Computed values

We ran HSE06 on r2SCAN geometries on an O atom (bonded to 3 In and 1 Zn; to 4 In and 1 Zn without the defect; 3.78 Å from the defect) at interstitial H (charge -1; as H on metal; nearest metals Zn at 1.7 Å, In at 1.8 Å, Zn at 2.7 Å, Zn at 2.8 Å and Zn at 2.8 Å) in amorphous indium zinc oxide with an atomic In:Zn ratio of 1:1 (remark: such values missed their lab check; a learned potential made the glass; usually not the lowest form at this charge) and found that its NQCC C_Q for ¹⁷O is 3.78 MHz.
We ran HSE06 on r2SCAN geometries on an O atom (bonded to 2 In, 1 Ga and 1 Zn at 1.82 to 2.62 Å) in amorphous In-Ga-Zn oxide (In:Ga:Zn = 3:1:2) (defect-free, quenched sample 6) (remark: such values missed their lab check; a learned potential made the glass) and found that its NQCC C_Q for ¹⁷O is 4.43 MHz.
We ran r2SCAN on an O atom (bonded to 2 In and 1 Ga; 2.94 Å from the defect) at interstitial H (charge -1; as H on metal; nearest metals Ga at 1.5 Å, Ga at 2.5 Å, In at 2.6 Å, In at 3.0 Å and In at 3.1 Å) in a-InGaZnO (In:Ga:Zn = 2:2:1) (remark: such values missed their lab check; a learned potential made the glass; usually not the lowest form at this charge; includes a lasting rearrangement of the glass) and found that its NQCC C_Q for ¹⁷O is 4.71 MHz and its ηQ is 0.15.
We ran HSE06 on r2SCAN geometries on an O atom (bonded to 2 In, 1 Ga and 1 Zn; 3.31 Å from the defect) at an O vacancy holding two H (charge 0; as two H on metals; the missing O was bonded to 1 In, 1 Ga and 1 Zn; nearest metals Ga at 1.8 Å, Zn at 2.2 Å, In at 2.3 Å, Zn at 2.8 Å and Ga at 3.6 Å) in amorphous InGaZnO4 (remark: such values missed their lab check; a learned potential made the glass; includes a lasting rearrangement of the glass) and found that its NQCC C_Q for ¹⁷O is 3.31 MHz.
We ran LAK on r2SCAN geometries on an O atom (neighbours Zn at 1.94 Å (which has 4 O), In at 2.04 Å (5 O), In at 2.05 Å (5 O); 3.08 Å from the defect) at an O vacancy (charge 0; the missing O was bonded to 2 In and 1 Zn; nearest metals Zn at 1.7 Å, In at 1.9 Å, In at 2.1 Å, In at 3.3 Å and Zn at 3.5 Å) in a-InGaZnO (In:Ga:Zn = 2:1:3) (remark: such values missed their lab check; a learned potential made the glass; it may ionize in a larger cell) and found that its NQCC C_Q for ¹⁷O is 4.89 MHz and its ηQ is 0.41.
When an O atom (bonded to 2 In and 1 Ga; 2.86 Å from the defect) at an O vacancy (charge 0; the missing O was bonded to 1 In and 2 Ga; nearest metals Ga at 1.4 Å, Ga at 1.6 Å, In at 2.6 Å, In at 3.8 Å and In at 3.9 Å) in amorphous indium gallium oxide with an atomic In:Ga ratio of 1:1 is calculated with r2SCAN (remark: such values missed their lab check; a learned potential made the glass), the NQCC C_Q for ¹⁷O is 3.89 MHz and the ηQ is 0.25.
We ran HSE06 on r2SCAN geometries on an O atom (bonded to 1 In and 2 Ga; 3.05 Å from the defect) at an O vacancy holding one H (charge -1; as H on metal; the missing O was bonded to 2 In and 1 Ga; nearest metals In at 1.8 Å, In at 2.2 Å, Ga at 2.9 Å, Ga at 3.2 Å and Ga at 3.2 Å) in amorphous In-Ga oxide (In:Ga = 2:1) (remark: such values missed their lab check; a learned potential made the glass; it may ionize in a larger cell; metals trap two of the electrons, and in HSE06 such forms are almost never as stable as charge +1) and found that its NQCC C_Q for ¹⁷O is 5.90 MHz.
When an O atom (bonded to 1 In and 2 Ga at 1.87 to 2.35 Å) in amorphous indium gallium oxide with an atomic In:Ga ratio of 3:1 (defect-free quenched configuration #1) is calculated with LAK on r2SCAN geometries (remark: such values missed their lab check; a learned potential made the glass), the NQCC C_Q for ¹⁷O is 4.24 MHz.
We ran r2SCAN with semicore states on an O atom (bonded to 3 In at 2.08 to 2.14 Å) in am-In2O3 (defect-free quenched configuration #2) (remark: such values missed their lab check; a learned potential made the glass) and found that its NQCC C_Q for ¹⁷O is 5.52 MHz.
When an O atom (bonded to 2 Ga and 1 Zn at 1.84 to 2.10 Å) in amorphous Ga-Zn oxide (Ga:Zn = 5:1) (defect-free, quenched sample 2) is calculated with LAK on r2SCAN geometries (remark: such values missed their lab check; a learned potential made the glass), the NQCC C_Q for ¹⁷O is 4.90 MHz.
We ran HSE06 on r2SCAN geometries on an O atom (bonded to 2 Ga and 1 Zn; 3.66 Å from the defect) at an O vacancy holding one H (charge +1; as H on metal; the missing O was bonded to 1 In and 2 Ga; nearest metals Ga at 1.9 Å, Ga at 1.9 Å, In at 2.7 Å, Zn at 3.4 Å and In at 3.5 Å) in amorphous In-Ga-Zn oxide (In:Ga:Zn = 1:3:2) (remark: such values missed their lab check; a learned potential made the glass) and found that its NQCC C_Q for ¹⁷O is 5.70 MHz.
We ran LAK on r2SCAN geometries on an O atom (bonded to 1 In and 2 Zn at 1.84 to 2.05 Å) in amorphous In-Ga-Zn oxide (In:Ga:Zn = 1:1:4) (defect-free, quenched sample 3) (remark: such values missed their lab check; a learned potential made the glass; the sign means little, as η is near 1) and found that its NQCC C_Q for ¹⁷O is -3.16 MHz.